{"compound": "As2MgZn2", "space_group": "P-3m1", "method": "r2SCAN + spin-orbit coupling", "remark": "The undoped crystal's own electrons and holes change the coefficient by 10 μV/K or more up to 10¹⁹ per cm³ at 600 K and up to 10²⁰ at 900 K, and the second set's often at heavier doping and lower temperature too. Those values, of which some even have their sign reversed, hang on the gap, and on giving electrons and holes the same relaxation time. r2SCAN usually makes a gap too narrow. HSE06 gives these bands a gap of 0.58 eV", "thermopower of the undoped material at room temperature assuming DOS-proportional scattering [μV K⁻¹]": -449, "thermopower of the undoped material at 600 K assuming DOS-proportional scattering [μV K⁻¹]": -318, "thermopower of the undoped material at 900 K assuming DOS-proportional scattering [μV K⁻¹]": -243}
{"compound": "Mo2Se6W", "space_group": "P3m1", "method": "HSE06 + spin-orbit coupling", "thermopower of the undoped material at 900 K assuming DOS-proportional scattering [μV K⁻¹]": 617}
{"compound": "AgAsK2", "space_group": "Cmcm", "method": "r2SCAN + spin-orbit coupling", "thermopower of the undoped material at 900 K assuming DOS-proportional scattering [μV K⁻¹]": -829}
{"compound": "OsSbSe", "space_group": "P21/c", "method": "HSE06 + spin-orbit coupling", "thermopower of the undoped material at 900 K assuming DOS-proportional scattering [μV K⁻¹]": 405}
{"compound": "CsSe3Sn", "space_group": "P-1", "method": "r2SCAN + spin-orbit coupling", "remark": "The undoped crystal's own electrons and holes change the coefficient by 10 μV/K or more up to 10¹⁸ per cm³ at 900 K, and the second set's often at heavier doping and lower temperature too. Those values hang on the gap, and on giving electrons and holes the same relaxation time. r2SCAN usually makes a gap too narrow. HSE06 gives these bands a gap of 1.89 eV", "thermopower of the undoped material at 900 K assuming DOS-proportional scattering [μV K⁻¹]": -746}
{"compound": "CdHg2MgSe4", "space_group": "I-42m", "method": "r2SCAN + spin-orbit coupling", "remark": "The undoped crystal's own electrons and holes change the coefficient by 10 μV/K or more up to 10¹⁸ per cm³ at 600 K and up to 10¹⁹ at 900 K, and the second set's often at heavier doping and lower temperature too. Those values, of which some even have their sign reversed, hang on the gap, and on giving electrons and holes the same relaxation time. r2SCAN usually makes a gap too narrow. HSE06 gives these bands a gap of 1.03 eV", "thermopower of the undoped material at 600 K assuming DOS-proportional scattering [μV K⁻¹]": -469, "thermopower of the undoped material at 900 K assuming DOS-proportional scattering [μV K⁻¹]": -300}
{"compound": "In2TeSe", "space_group": "P-6m2", "method": "HSE06 + spin-orbit coupling", "thermopower of the undoped material at room temperature assuming DOS-proportional scattering [μV K⁻¹]": -888, "thermopower of the undoped material at 600 K assuming DOS-proportional scattering [μV K⁻¹]": -475, "thermopower of the undoped material at 900 K assuming DOS-proportional scattering [μV K⁻¹]": -328}
{"compound": "Sr2ZnSbN", "space_group": "P21/m", "method": "HSE06 + spin-orbit coupling", "thermopower of the undoped material at 600 K assuming DOS-proportional scattering [μV K⁻¹]": 824, "thermopower of the undoped material at 900 K assuming DOS-proportional scattering [μV K⁻¹]": 562}
{"compound": "Cd2GeP4Sn", "space_group": "I-4", "method": "r2SCAN + spin-orbit coupling", "remark": "The undoped crystal's own electrons and holes change the coefficient by 10 μV/K or more up to 10¹⁸ per cm³ at 900 K, and the second set's often at heavier doping and lower temperature too. Those values hang on the gap, and on giving electrons and holes the same relaxation time. r2SCAN usually makes a gap too narrow. HSE06 gives these bands a gap of 1.44 eV", "thermopower of the undoped material at 600 K assuming DOS-proportional scattering [μV K⁻¹]": -838, "thermopower of the undoped material at 900 K assuming DOS-proportional scattering [μV K⁻¹]": -548}
{"compound": "Bi3AsTe3", "space_group": "P21/m", "method": "HSE06 + spin-orbit coupling", "thermopower of the undoped material at room temperature assuming DOS-proportional scattering [μV K⁻¹]": -60, "thermopower of the undoped material at 600 K assuming DOS-proportional scattering [μV K⁻¹]": -86, "thermopower of the undoped material at 900 K assuming DOS-proportional scattering [μV K⁻¹]": -100}
{"compound": "Ag2Ga2S3Se", "space_group": "C2", "method": "r2SCAN + spin-orbit coupling", "thermopower of the undoped material at 900 K assuming DOS-proportional scattering [μV K⁻¹]": -746}
{"compound": "stannite CuInSe4Zn2", "method": "r2SCAN + spin-orbit coupling", "remark": "The undoped crystal's own electrons and holes change the coefficient by 10 μV/K or more up to 10¹⁸ per cm³ at 600 K and up to 10¹⁹ at 900 K, and the second set's often at heavier doping and lower temperature too. Those values, of which some even have their sign reversed, hang on the gap, and on giving electrons and holes the same relaxation time. r2SCAN usually makes a gap too narrow. HSE06 gives these bands a gap of 1.37 eV", "thermopower of the undoped material at 600 K assuming DOS-proportional scattering [μV K⁻¹]": -518, "thermopower of the undoped material at 900 K assuming DOS-proportional scattering [μV K⁻¹]": -324}
{"compound": "P2Sr2Zn", "space_group": "Cmc21", "method": "r2SCAN + spin-orbit coupling", "thermopower of the undoped material at 600 K assuming DOS-proportional scattering [μV K⁻¹]": -240, "thermopower of the undoped material at 900 K assuming DOS-proportional scattering [μV K⁻¹]": -232}
{"compound": "Cu2O3Sn", "space_group": "Imm2", "method": "r2SCAN + spin-orbit coupling", "remark": "The undoped crystal's own electrons and holes change the coefficient by 10 μV/K or more up to 10²¹ per cm³ at 300 K, up to 10²¹ at 600 K and up to 10²¹ at 900 K, and the second set's often at heavier doping and lower temperature too. Those values, of which some even have their sign reversed, hang on the overlap, and on giving electrons and holes the same relaxation time. r2SCAN can close a real gap. HSE06 gives these bands no gap", "thermopower of the undoped material at room temperature assuming DOS-proportional scattering [μV K⁻¹]": 15, "thermopower of the undoped material at 600 K assuming DOS-proportional scattering [μV K⁻¹]": -30, "thermopower of the undoped material at 900 K assuming DOS-proportional scattering [μV K⁻¹]": -67}
{"compound": "α-SnO", "space_group": "P4/nmm", "method": "HSE06 + spin-orbit coupling", "thermopower of the undoped material at room temperature assuming DOS-proportional scattering [μV K⁻¹]": -480, "thermopower of the undoped material at 600 K assuming DOS-proportional scattering [μV K⁻¹]": -272, "thermopower of the undoped material at 900 K assuming DOS-proportional scattering [μV K⁻¹]": -204}
{"compound": "lithium niobite", "space_group": "P63/mmc", "method": "r2SCAN + spin-orbit coupling", "thermopower of the undoped material at 900 K assuming DOS-proportional scattering [μV K⁻¹]": 982}
{"compound": "rock-salt ZrC", "space_group": "Fm-3m", "method": "HSE06 + spin-orbit coupling", "thermopower of the undoped material at room temperature assuming DOS-proportional scattering [μV K⁻¹]": -6, "thermopower of the undoped material at 600 K assuming DOS-proportional scattering [μV K⁻¹]": -7, "thermopower of the undoped material at 900 K assuming DOS-proportional scattering [μV K⁻¹]": -11}
{"compound": "BaMgSb2Sn", "space_group": "Cmc21", "method": "r2SCAN + spin-orbit coupling", "remark": "The undoped crystal's own electrons and holes change the coefficient by 10 μV/K or more up to 10²¹ per cm³ at 300 K, up to 10²¹ at 600 K and up to 10²¹ at 900 K, and the second set's often at heavier doping and lower temperature too. Those values, of which some even have their sign reversed, hang on the overlap, and on giving electrons and holes the same relaxation time. r2SCAN can close a real gap. HSE06 gives these bands no gap", "thermopower of the undoped material at room temperature assuming DOS-proportional scattering [μV K⁻¹]": -11, "thermopower of the undoped material at 600 K assuming DOS-proportional scattering [μV K⁻¹]": -24, "thermopower of the undoped material at 900 K assuming DOS-proportional scattering [μV K⁻¹]": -33}
{"compound": "TiPdGe", "space_group": "Pnma", "method": "r2SCAN + spin-orbit coupling", "remark": "The undoped crystal's own electrons and holes change the coefficient by 10 μV/K or more up to 10²⁰ per cm³ at 300 K, up to 10²¹ at 600 K and up to 10²¹ at 900 K, and the second set's often at heavier doping and lower temperature too. Those values hang on the overlap, and on giving electrons and holes the same relaxation time. HSE06 gives these bands no gap", "thermopower of the undoped material at room temperature assuming DOS-proportional scattering [μV K⁻¹]": -28, "thermopower of the undoped material at 600 K assuming DOS-proportional scattering [μV K⁻¹]": -24, "thermopower of the undoped material at 900 K assuming DOS-proportional scattering [μV K⁻¹]": -12}
{"compound": "rocksalt lanthanum monoantimonide", "method": "r2SCAN + spin-orbit coupling", "remark": "The undoped crystal's own electrons and holes change the coefficient by 10 μV/K or more up to 10²⁰ per cm³ at 300 K, up to 10²⁰ at 600 K and up to 10²⁰ at 900 K, and the second set's often at heavier doping and lower temperature too. Those values, of which some even have their sign reversed, hang on the overlap, and on giving electrons and holes the same relaxation time. r2SCAN can close a real gap. HSE06 gives these bands no gap", "thermopower of the undoped material at room temperature assuming DOS-proportional scattering [μV K⁻¹]": -7, "thermopower of the undoped material at 600 K assuming DOS-proportional scattering [μV K⁻¹]": -13, "thermopower of the undoped material at 900 K assuming DOS-proportional scattering [μV K⁻¹]": -19}
{"compound": "In4SSe3", "space_group": "P63mc", "method": "r2SCAN + spin-orbit coupling", "remark": "The undoped crystal's own electrons and holes change the coefficient by 10 μV/K or more up to 10¹⁸ per cm³ at 900 K, and the second set's often at heavier doping and lower temperature too. Those values hang on the gap, and on giving electrons and holes the same relaxation time. r2SCAN usually makes a gap too narrow. HSE06 gives these bands a gap of 1.25 eV", "thermopower of the undoped material at 600 K assuming DOS-proportional scattering [μV K⁻¹]": -750, "thermopower of the undoped material at 900 K assuming DOS-proportional scattering [μV K⁻¹]": -507}
{"compound": "Se", "space_group": "C2221", "method": "HSE06 + spin-orbit coupling", "thermopower of the undoped material at 900 K assuming DOS-proportional scattering [μV K⁻¹]": -177}
{"compound": "AsBaMgPSr", "space_group": "Cmc21", "method": "r2SCAN + spin-orbit coupling", "thermopower of the undoped material at 600 K assuming DOS-proportional scattering [μV K⁻¹]": -796, "thermopower of the undoped material at 900 K assuming DOS-proportional scattering [μV K⁻¹]": -591}
{"compound": "Cu2GeSTe3Zn", "space_group": "Cm", "method": "r2SCAN + spin-orbit coupling", "remark": "The undoped crystal's own electrons and holes change the coefficient by 10 μV/K or more up to 10¹⁹ per cm³ at 300 K, up to 10²⁰ at 600 K and up to 10²⁰ at 900 K, and the second set's often at heavier doping and lower temperature too. Those values, of which some even have their sign reversed, hang on the overlap, and on giving electrons and holes the same relaxation time. r2SCAN can close a real gap. HSE06 gives these bands a gap of 0.41 eV", "thermopower of the undoped material at room temperature assuming DOS-proportional scattering [μV K⁻¹]": -56, "thermopower of the undoped material at 600 K assuming DOS-proportional scattering [μV K⁻¹]": -56, "thermopower of the undoped material at 900 K assuming DOS-proportional scattering [μV K⁻¹]": -50}